With SG4, we obtain for ordered Hf0.75Zr0.25TiGe in Amm2, no. 38 (remark: doubtful: it includes the strain energy of another functional's geometry) a mixing enthalpy with respect to I4/mmm HfTiGe and I4/mmm ZrTiGe of 0.465 meV per atom.